Computed values

PBEsol ΔSCF on r2SCAN+rVV10 geometries gives a surface Hf atom (bonded to 5 O, and to O of the adsorbate; 1.4 Å below the adsorbate-free surface's top heavy atom) beside reacted atomic O (turned into H2NO (with NH2 from the slab, on Hf)) on aminated monoclinic HfO2(001), with 3.8 bridging NH2 and 3.8 bridging OH per nm² (coverage 0.95 per nm²) (remark: its lab check passed, but had no case like this; the surface is metastable, as it has a lower form; other products may be lower; less sure for a transition metal in a compound) a Hf 4f7/2 BE shift from the substrate signal of -0.12 eV.